hexagonal NbS2Se2W in #187, neutral tungsten antisite on the niobium site, 24-atom supercell by PBE+D3(BJ) => average displacement of first-nearest-neighbor atoms away from the defect site -0.036 Å, maximum host-atom displacement 0.065 Å
S2Sb2SnTe2, ultrathin sheet, biaxially strained in-plane by -0.5% by PBEsol (remark: doubtful) => valence band maximum below the vacuum level 4.47 eV
monoclinic BiSb5Te9 in #8, ultrathin sheet, 2-layer by r2SCAN => valence band maximum below the vacuum level 4.90 eV
monoclinic GaAlN2 (gallium aluminum nitride) in #8, neutral vacant aluminum site (site 1 of 3), 36-atom simulation cell, with respect to the elemental phases by PET-OMat-S (machine-learned potential) => formation enthalpy 9.20 eV
Ga3PAsSb in P3m1, (11-20) surface, 4.1 Å film by PBEsol => specific surface energy 0.49 J/m^2
MgAl2, (0001) film, about 7 Å thick ({111} on the underlying cubic axes), with Tl for the outermost Al by PBEsol => workfunction 3.69 eV
triclinic Na4CuPdF8 (sodium copper palladium fluoride) in #2, neutral vacant fluorine site (site 3 of 4), 28-atom supercell by HSE06 => calculated ε(lowest unoccupied) − ε(highest occupied) 2.509 eV, total spin moment ms of the cell 3 μ_B, maximum local spin moment 0.815 μ_B
trigonal HfSeTe in #156 by LDA => mean density of states in a window of roughly ±0.2 eV centred on EF 0.242 states/eV per atom, mean magnitude of the group velocity on the Fermi surface 4.299 10⁵ m/s
rhombohedral AlInNSb in #160, neutral vacant antimony site, 28-atom simulation cell, with respect to the elemental phases by revTPSS (remark: doubtful: it includes the strain energy of another functional's geometry) => formation enthalpy 0.52 eV
Cs2ClBr in P4/mmm, O substituting for Cl, 1 in 8 by PBEsol => substitutional energy 3.12 eV
rhombohedral ZnTlGaO4 (zinc thallium gallium oxide) in #160, nitrogen incorporated on the oxygen sublattice (next to 1 Ga), 1/16 substitution by PBE => a-axis lattice constant 3.438 Å, c-axis lattice parameter 26.33 Å, average distance from the impurity site to its closest neighbour 1.985 Å, lattice volume change on a per-atom basis 0.302 %
monoclinic LiAgNb2Te6 (lithium silver niobium telluride) in #12 by PET-OMat-S (machine-learned potential) => formation energy per atom -0.41 eV per atom